Calculated properties

Formula  Space group  Case  Method  Result
RhCu2Ga  #123  +3% uniaxial strain parallel to [110]  r2SCAN+SOC  V/N 12.8 Å3/atom
B19 MoPt  -  strained +2.4% in shear between [010] and [001]  PBEsol+SOC  electronic density of states near the Fermi level (within about 0.2 eV) 0.771 states/eV per atom; mean magnitude of the group velocity on the Fermi surface 3.463 10⁵ m/s